{"formula": "HfVAu4", "sg": "P4/mmm", "case": "(110) surface, 7.4 Å film", "xc": "DFT-r2SCAN", "density of states within about 0.2 eV of the Fermi level [states/eV per atom]": 0.494, "spin polarisation near the Fermi level [%]": -17.33, "largest spin moment on one atom [μB]": 2.411}
{"formula": "S4SnV", "sg": "P2_1/c", "case": "(001) face, 9.3 Å slab", "xc": "PBEsol+SOC", "density of states within about 0.2 eV of the Fermi level [states/eV per atom]": 0.376, "largest spin moment on one atom [μB]": 1.647, "largest orbital moment on one atom, in size [μB]": 0.028}